r2SCAN+rVV10 run on otherwise clean GaAs(001)-c(4×4)β, reaction CH3* → CH3(g) (desorption of a radical) at a surface As atom, a neighbouring As bears nothing, the dimer is the middle one of its block, 1.28 nm² cell finished: length of the As-C bond before it breaks = 1.96 Å